{"compound": "ScTaPd6", "space_group": "P4/mmm, #123", "method": "r²SCAN", "total DOS at the Fermi energy calculated with SOC [per eV per atom]": 0.26}
{"compound": "Zr4Co2In3Sn2", "space_group": "P2/m, #10", "method": "r²SCAN", "total DOS at the Fermi energy calculated with SOC [per eV per atom]": 0.45}